## zinc blende Ge0.5Si0.5, substitutional ruthenium impurity at the silicon site, ordered structure, neutral charge state
PBEsol results
remark: from a small supercell, whose images affect the defect strongly
distance between Ru and its 4 nearest Ge neighbours: 2.37 Å
Ru–Ge stretching force constant for the 4 nearest Ge neighbors: 9.9 eV/Å²